Calculated properties

Compound & Symmetry & Case & Theory & Remark & Result & experiment \\
\hline
Ag$_2$NiSn & #31 & - & PET-OMat-S (machine-learned potential) & - & volume 17.0 A^3/atom & - \\
KLaTi2O6 & Amm2 & - & PBEsol & - & calculated widest DOS gap near the Fermi level E$_F$ 1.855 eV; calculated HOMO-LUMO energy gap ΔE$_{HL}$ 1.855 eV & - \\
L10 CuNi & - & - & PBE & doubtful & DOS near E$_F$ (about ±0.2 eV) 1.134 states/eV per atom & - \\
PtAl & - & thin (110)-oriented layer, approx. thickness 13 Å, Mn instead of the outermost Al & PBE & - & calculated E$_g$ 0.00 eV & - \\
HfO$_2$ & #164 & two-dimensional crystal, layer count 1 & HSE06@PBE & - & electron affinity 2.41 eV & HfO2 (phase not stated): electron affinity = 2.5 eV \\
BaSrHfZrO6 & P4/nmm & - & optB86b-vdW & doubtful: it includes the strain energy of another functional's geometry & enthalpy of formation -3.59 eV per atom & - \\
ordered Hf$_{0.5}$Zr$_{0.5}$TaSi$_2$ & #25 & - & LDA & - & DOS near E$_F$ (about ±0.4 eV) 0.484 states/eV per atom & - \\
ordered Cd$_{0.75}$Zn$_{0.25}$Se & #156 & - & PBE & - & lattice parameter a 4.297 angstrom; c-axis lattice parameter 14.14 angstrom & - \\
Ba$_2$CuO$_2$Te & #123 & Fe atom occupying a Cu lattice site (Fe$_{\mathrm{Cu}}$), 1 of 4 replaced & PBE & doubtful & DOS near E$_F$ (about ±0.4 eV) 0.322 states/eV per atom; spin polarization P close to the Fermi level -22.99 % & - \\
ordered Sn$_{0.5}$Ge$_{0.25}$Si$_{0.25}$ & #160 & Sb atom occupying a Ge lattice site (Sb$_{\mathrm{Ge}}$), 14.3% Sb-doped & PBEsol & - & DOS near E$_F$ (about ±0.4 eV) 0.248 states/eV per atom & - \\
ordered GaAs$_{0.5}$Sb$_{0.5}$(11$\bar{2}$0) surface & #156 & 4.2 Å slab & r2SCAN & - & mean nearest-neighbor separation 2.446 angstrom; extent of the slab's atomic coordinates along the surface normal 2.859 angstrom; closest atom–atom distance 2.393 angstrom & - \\
HfZrCN & #160 & neutral N vacancy defect (Vac$_{\mathrm{N}}$), relative to the pure elements, supercell of 28 atoms & MACE-MPA-0 (machine-learned potential) & - & defect formation energy 3.49 eV & - \\
Ni2GeSi & P21 & (100) surface, 9.2 Å film & LDA & doubtful: it includes the strain energy of another functional's geometry & surface energy σ 1.02 J/m² & - \\
Si$_2$GeO$_6$ & #5 & Ag atom occupying a Ge lattice site (Ag$_{\mathrm{Ge}}$), 1 of 4 replaced & PBE & - & total spin moment per cell 1 Bohr magnetons; largest local magnetic moment (spin contribution) 0.171 Bohr magnetons & - \\
Y2ScAlGa4N8 & C2/m & - & rev-vdW-DF2 & doubtful: it includes the strain energy of another functional's geometry & enthalpy of formation -0.90 eV per atom & - \\
SnSeO$_4$ & #62 & Bi atom occupying a Sn lattice site (Bi$_{\mathrm{Sn}}$), 1 of 4 replaced & BLYP & doubtful: it includes the strain energy of another functional's geometry & ΔE$_{sub}$ 0.36 eV & - \\
CaMgZn2Sn2Se8 & C2 & - & PBEsol & - & direction-averaged hole mass m$_h$ (harmonic mean) 0.585 m_0 & - \\
ordered Sc$_{0.5}$Al$_{0.25}$In$_{0.25}$N & #8 & - & PBEsol & - & CBM effective mass 0.52 m_0 & - \\
SnHfO$_4$ & #65 & neutral O vacancy defect (Vac$_{\mathrm{O}}$) (next to 2 Hf and 1 Sn), relative to the pure elements, supercell of 24 atoms & SevenNet-0 (machine-learned potential) & - & defect formation energy 5.05 eV & - \\
BN & - & Ge atom occupying a N lattice site (Ge$_{\mathrm{N}}$) in a sheet, 1 of 16 replaced & r2SCAN & - & total spin moment per cell 1 Bohr magnetons; largest local magnetic moment (spin contribution) 0.358 Bohr magnetons & - \\
SiO2 & - & (001) film, about 8 Å thick, with Hf for the outermost Si & HSE06 & - & calculated E$_g$ (direct) 2.148 eV & - \\
ordered PtPdSe$_2$Te$_{1.5}$S$_{0.5}$ & - & two-dimensional crystal & r2SCAN & - & direction-averaged hole mass m$_h$ (harmonic mean) 2.304 m_0; enthalpy of mixing from the two-dimensional end members PtPdSe$_2$S$_2$ and PtPdSe$_2$Te$_2$ of the same structure type 5.411 meV per atom & - \\
FeC2N2Te2 & C2/m & sheet, 2 layers & GLLB-SC & doubtful & CBM effective mass 0.69 m_0 & - \\
ordered In$_{0.8}$Al$_{0.2}$As(0 1 0) surface & #8 & 6.5 Å slab & HSE06 & - & calculated E$_g$ (direct) 1.438 eV & - \\